First-principles data

Q: What does HISS give for CsS3Sn in P-1, No. 2?
A: The computed band gap is 3.38 eV.
In the lab, it shows a band gap of 2.44 eV (triclinic).

Q: What does DFT-HSE06 give for O7PV3 (11-20) in R3m, No. 160 (12.0 Å film)?
A: The computed band gap is 2.52 eV.

Q: What does HSE12s give for Pb2SSn2Te3 in P4/mmm, No. 123?
A: The computed band gap is 0.00 eV.

Task: estimate the DFT-HSE06 result for As4GaIn4N in I4/m, No. 87.
Answer: computed band gap 0.00 eV

Q: What does HSE12s give for a film with its surfaces parallel to the (100) planes of AlZnZr2 (about 11 Å thick ({110} on the underlying tetragonal axes), with Tl for the outermost Al)?
A: The computed band gap is 0.00 eV.

Q: What does HISS give for AgCuLi4 in Amm2, No. 38?
A: The computed band gap is 0.00 eV.

Q: What does r2SCAN+rVV10+SOC give for AsCaPt in Pmc2_1, No. 26?
A: The computed band gap is 0.00 eV.
Experimentally, AsCaPt (I41md) has a band gap of 0 eV (a metal, no gap).

Task: estimate the WC result for B1 SeY (001) (11.4 Å film).
Answer: computed band gap 0.00 eV
Experiment gives bulk SeY (Fm-3m) a band gap of 0 eV (a metal, no gap).

Q: What does DFT-r2SCAN give for a (10-10) film of Ba2TiMnSe6 (about 12 Å thick) (remark: not the ground state)?
A: The computed band gap is 0.00 eV.

Q: What does HISS+SOC give for NZnZr2 (11-20) in R-3m, No. 166 (8.1 Å film)?
A: The computed band gap is 0.00 eV.

Q: What does DFT-HSE06 give for N4Ti4V (001) in I4/m, No. 87 (8.4 Å film)?
A: The computed band gap is 0.00 eV.

Task: estimate the DFT-HSE06 result for AsIn3SSe2 (100) in Pmn2_1, No. 31 (8.2 Å film).
Answer: computed band gap 1.95 eV

Task: estimate the HISS result for ordered Sr0.75Ca0.25S (110) in P4/mmm, No. 123 (8.8 Å film).
Answer: computed band gap 4.04 eV

Task: estimate the r2SCAN+rVV10 result for Ge2Sn (110) in Imma, No. 74 (8.0 Å film, hydrogen-capped).
Answer: computed band gap 1.59 eV

Q: What does HSE03 give for ScAgTe2O8 in Cmmm?
A: The computed band gap is 0.61 eV.

Q: What does HSE12s give for BaGa2MgZn2 (11-20) in P-3m1, No. 164 (6.6 Å film)?
A: The computed band gap is 0.00 eV.